At the PBE level, La$_{3}$Pt$_{2}$Sn$_{3}$ (space group Cmcm, orthorhombic) shows a net moment of 0.00 μB/atom.

According to r2SCAN+rVV10, CaNdAlO$_{4}$ (space group P4/nmm, tetragonal) (remark: 4f moments left out) has a net moment of 0.00 μB/atom.

At the r2SCAN+U level, Li$_{7}$Co$_{3}$O$_{10}$ (space group P$\bar{1}$, triclinic) shows a net moment of 0.00 μB/atom.

According to PBE, Na2GaAlS4 (space group Pc) has a net moment of 0.00 μB/atom.

At the r2SCAN level, MnRhPt$_{2}$ (space group P4/mmm, tetragonal) shows a net moment of 0.00 μB/atom.

At the r2SCAN level, CaMg2Pt (space group Pnma) shows a net moment of 0.00 μB/atom.

According to r2SCAN+rVV10, Li$_{2}$YAgP$_{2}$ (space group P3m1, trigonal) has a net moment of 0.00 μB/atom.

At the r2SCAN level, Rb2Sr2Ir2O9 (space group P-3m1) shows a net moment of 0.00 μB/atom.

According to r2SCAN+D3, RbAuCl$_{3}$ (space group I4/mmm, tetragonal) has a net moment of 0.00 μB/atom.

According to r2SCAN, Y$_{3}$Sc$_{5}$O$_{12}$ (space group Pm, monoclinic) has a net moment of 0.00 μB/atom.

At the r2SCAN level, chalcocyanite (CuSO$_{4}$) shows a net moment of 0.00 μB/atom.

According to r2SCAN, NaLaSe$_{2}$ (space group I4$_{1}$/amd, tetragonal) has a net moment of 0.00 μB/atom.

According to r2SCAN, MoCoP$_{2}$ (space group P6$_{3}$/mmc, hexagonal) has a net moment of 0.00 μB/atom.

At the r2SCAN+rVV10 level, K$_{2}$HgSnPo$_{4}$ (space group I$\bar{4}$2m, tetragonal) shows a net moment of 0.00 μB/atom.

At the r2SCAN level, LiZrRhIn (space group F$\bar{4}$3m, cubic) shows a net moment of 0.18 μB/atom.

At the HSE06 level, Ba$_{2}$LaTaO$_{6}$ (space group P2$_{1}$, monoclinic) shows a net moment of 0.00 μB/atom.

According to r2SCAN+rVV10, Tl$_{4}$OF$_{2}$ (space group I$\bar{4}$2d, tetragonal) has a net moment of 0.00 μB/atom.

At the r2SCAN level, Th$_{3}$Fe$_{4}$Si$_{4}$ (space group I4/mmm, tetragonal) shows a net moment of 0.00 μB/atom.

At the r2SCAN level, YPt$_{2}$Au (space group P4/mmm, tetragonal) shows a net moment of 0.00 μB/atom.

At the HSEsol level, CuSe$_{3}$Br (space group Pmna, orthorhombic) shows a net moment of 0.00 μB/atom.

At the PBE level, Rb3GdI6 (space group R3) shows a net moment of 0.70 μB/atom.

According to PBE, W3B2 (space group P4/mbm) has a net moment of 0.00 μB/atom.

At the r2SCAN level, UTa$_{4}$N$_{5}$ (space group P6$_{3}$/mmc, hexagonal) (remark: the magnetic order is undecided) shows a net moment of 0.19 μB/atom.

According to r2SCAN+rVV10, CsBr$_{2}$F (space group P2$_{1}$/m, monoclinic) has a net moment of 0.00 μB/atom.